Computed values

r2SCAN gives a WP2(010) slab [Cmc21] (P termination above W) a specific surface energy of 1.54 J m-2. r2SCAN+rVV10 gives the (100) surface of Cs3SbS4·H2O [P21/c] (ending in S over Cs) a specific surface energy of 0.31 J m-2. r2SCAN gives a SrLa2Ta2N6(101) slab [I4/mmm] (TaN termination above N) a specific surface energy of 1.18 J m-2. r2SCAN gives a EuIrSi3(100) slab [I4mm] (EuIrSi3 termination above EuIrSi3) a specific surface energy of 1.28 J m-2. r2SCAN+U predicts that a Co2(TeO3)F2(001) slab [Pnma] (Te termination above 2 O (out of O2F2), 2 F (out of O2F2), O and 2 Co) has a specific surface energy of 0.56 J m-2. r2SCAN predicts that the (013) surface of CoNi2 [Immm] (ending in CoNi2 over CoNi2) has a specific surface energy of 2.27 J m-2. r2SCAN gives the (001) surface of W2B [I4/mcm] (ending in half a plane of B over 2 W) a specific surface energy of 3.18 J m-2. r2SCAN gives a phenakite-type Li2BeF4(10-11) slab (Be termination above Li) a specific surface energy of 0.66 J m-2.